{"formula": "N₂TiZr", "sg": "R3̄m", "xc": "DFT-r2SCAN", "volume [Å³ per atom]": 10.8}
{"formula": "wurtzite indium nitride", "case": "external pressure of 1.5 GPa", "xc": "DFT-HSE06", "calculated minimum direct energy gap [eV]": 0.773, "measured": "InN (P63mc) at ambient pressure: band gap = 0.7 eV (300 K, direct)"}